Computed values

[DFT-r2SCAN] hexagonal La2Ge in P-62m: energy of formation = -0.74 eV per atom
[DFT-r2SCAN] monoclinic SrZn2Si2 in P2_1/m: field gradient Vzz (Sr) = 2.45 ×10²¹ V/m², field gradient's asymmetry (Sr) = 0.13, quadrupole coupling size (Sr) = 18.1 MHz, highest NQR line (Sr) = 3.01 MHz
[DFT-r2SCAN] monoclinic Y5GeS5 in C2/m: states at the Fermi level = 0.19 per eV per atom
[DFT-HSE06] hexagonal Au7P10I in P-62m: theoretical least direct gap = 1.18 eV, theoretical band gap with spin-orbit coupling = 0.98 eV, theoretical least direct gap with spin-orbit coupling = 1.07 eV